First-principles data

formula, symmetry, functional, result, observed
orpiment (arsenic(III) sulfide), "P2_1/c, No. 14", r²SCAN+rVV10, density 3.44 g/cm³; cohesive energy 3.24 eV/atom, "density 3.49 g/cm³ (orpiment, from X-ray cell); As2S3 (phase not stated): cohesive energy 3.32 eV per atom (heats of formation)"
strontium zinc oxysulfide, "P6_3mc, No. 186", ensemble Monte Carlo (on r²SCAN's valleys corrected by HSE06), fall of the electrons' velocity between the field of its maximum and twice that field 29 %; maximum drift velocity of electrons 1.91 10⁷ cm/s; field at which electrons reach 90% of their maximum velocity 150 kV/cm; electron mobility along the field by Monte Carlo 190 cm²/(V s); field at the electrons' peak velocity 210 kV/cm; mean energy of electrons at 100 kV/cm 0.070 eV, -